{"formula": "rhombohedral Sn4AgAu2", "sg": "R-3m, no. 166", "case": "on the lattice of Pt2AgSn4", "xc": "OFR2", "theoretical energy band gap [eV]": 0.00}
{"formula": "RuGeO4", "sg": "Cmmm", "xc": "LDA (VWN)", "theoretical energy band gap [eV]": 0.00}
{"formula": "monoclinic NiPdPt2Si4", "sg": "Pm, no. 6", "xc": "r2SCAN", "lattice parameter a [angstrom]": 5.456, "lattice constant b [angstrom]": 3.518, "cell length c [angstrom]": 5.941, "ρ [g cm⁻³]": 9.724, "average nearest-neighbour interatomic distance [angstrom]": 2.374, "β angle of the conventional unit cell [deg]": 90.06}
{"formula": "tetragonal YNbO4", "sg": "I41/a", "case": "-1% biaxial strain in the (001) plane", "xc": "HSE06", "theoretical minimum vertical band gap [eV]": 5.690, "median photon energy hν for optical transitions [eV]": 9.925, "experiment": "unstrained YNbO4 (C2/c): optical gap = 4.3 eV (luminescence excitation spectrum)"}
{"formula": "Rh4CuZnGa2", "sg": "I4mm", "xc": "SOGGA", "remark": "doubtful: it includes the strain energy of another functional's geometry", "ΔH_f [eV atom⁻¹]": -0.49}
{"formula": "trigonal ZnMnPb2O2SeS", "sg": "P3m1, no. 156", "xc": "HSE06", "ρ [g cm⁻³]": 6.789, "average nearest-neighbour interatomic distance [angstrom]": 2.206, "lattice parameter a [angstrom]": 3.923, "cell length c [angstrom]": 24.88, "Pb-site bond length averaged over the 3 nearest neighbours [angstrom]": 2.434}
{"formula": "PdAu2In4", "sg": "R-3m", "xc": "PBEsol", "ΔH_f [eV atom⁻¹]": -0.29}
{"formula": "MoCo2Pt", "sg": "I4/mmm", "case": "at 5 GPa", "xc": "optB88-vdW", "magnetization M [μB per atom]": 0.00}